Nb8Cu2AlIn (P422) by HSE06 => bulk modulus B_0 171 GPa
K3ScNb2O8 (P-3m1) by SCAN+rVV10 => m_h* (harmonic average over directions) 2.907 m₀
Ca2SnSe4 (Pbam) by vdW-DF-cx => average volume per atom 25.7 Å³/atom
GeSiC (Imm2), ε_[100] = +1.5%, uniaxial by HSE12 => average volume per atom 14.2 Å³/atom
In3AlAs3Sb (R3m) by rVV10 (remark: doubtful: it includes the strain energy of another functional's geometry) => formation energy per atom -0.16 eV/atom
Sr2AuAg (P4/mmm) by HSE06 => average volume per atom 29.9 Å³/atom
Zr4InGeN2 (P-6m2) by PBEsol => lowest optical-branch frequency at the BZ center (negative for an imaginary mode) 72.77 cm⁻¹, phonon-limited in-plane resistivity ρ_ab at 300 K 26.66 μΩ cm, phonon-limited resistivity along the c axis at 300 K 60.65 μΩ cm, e-ph coupling constant 0.499, electron mean free path at 300 K 5.313 nm
Li2InGaSe4 (I-4) by r2SCAN => average volume per atom 24.8 Å³/atom
TiMo2CN2 (I4mm) by LDA (VWN) => density of states within about 0.2 eV of the Fermi energy 0.389 states/eV per atom
NbMoCN (R3m), P = 2.5 GPa by r2SCAN => volume change -0.834 %
EuSi2 (I4/mmm) by PET-OMat-S (machine-learned potential) => lowest optical-branch frequency at the BZ center (negative for an imaginary mode) 168.6 cm⁻¹
LuAl (Pm-3m), ε_[001] = -0.8%, uniaxial by SevenNet-l3i5 (machine-learned potential) => strain energy 0.048 meV per atom, longitudinal stress in uniaxial tension (+) or compression (−) -0.084 GPa